Computed values

Compound, System, Functional, Remark, Log10 of the rate constant of the reaction from the adsorbed state in s⁻¹ (250 °C)
"W (110), bare", "reaction [C6H5O]* + Hf(NMe2)4 → NMe2* + [C6H5O]Hf(NMe2)3* (Hf(NMe2)4 = tetrakis(dimethylamido)hafnium) at a full inhibitor layer of phenol (bound by phenol → C6H5O* + ½ H2; 2.7 per nm²), supercell area 1.48 nm², p_gas = 10 Pa", transition-state theory on optB88-vdW//r²SCAN+rVV10, not checked against measurements; an unconfirmed saddle; with estimated vibrations, -3.8
bare Ru(0001), "reaction [C3H5O]* + Ru(tmm)(CO)3 → [C3H5O]Ru(tmm)(CO)2* + CO (Ru(tmm)(CO)3 = tricarbonyl(trimethylenemethane)ruthenium) at a full inhibitor layer of acetone (bound by acetone → C3H5O* + ½ H2; 4.4 per nm²), 1.57 nm² cell, gas at 10 Pa", transition-state theory on optB88-vdW//r²SCAN+rVV10, "not checked against measurements; from a constrained structure, not a true saddle; with estimated vibrations", -8.4
methylated amorphous SiO₂ with 2.8 × 10¹⁴ Si-CH₃/cm² and 1.4 × 10¹⁴ OH/cm² (SiOCH model), "reaction O-[C3H9Si]* + Si(OH)(OtBu)3 → O-Si(OtBu)3* + [C3H9Si]OH (Si(OH)(OtBu)3 = tris(tert-butoxy)(hydroxy)silane) at a full inhibitor layer of (dimethylamino)trimethylsilane (bound by SiMe3(NMe2) + H* → SiC3H9* + C2H7N; 0.7 per nm²), supercell area 1.45 nm², p_gas = 10 Pa", transition-state theory on rev-vdW-DF2//r²SCAN+rVV10, "not checked against measurements; a higher saddle may lie on the way; from a constrained structure, not a true saddle; one patch of a glass that a learned potential made; the slab may have a lower form; with estimated vibrations", -19.4
non-crystalline HfO₂ with 6.7 surface OH groups per square nanometer, "reaction O-H* + Hf(NMe2)4 → O-Hf(NMe2)3* + HNMe2 (Hf(NMe2)4 = tetrakis(dimethylamido)hafnium) at a full inhibitor layer of 1-octanethiol (bound by OctSH + OH* → C8H17S* + H2O; 4.2 per nm²), less one molecule per cell,, supercell area 1.19 nm², p_gas = 10 Pa", transition-state theory on ωB97M-V//r²SCAN+rVV10, not checked against measurements; an unconfirmed saddle; one patch of a glass that a learned potential made; with estimated vibrations, -8.1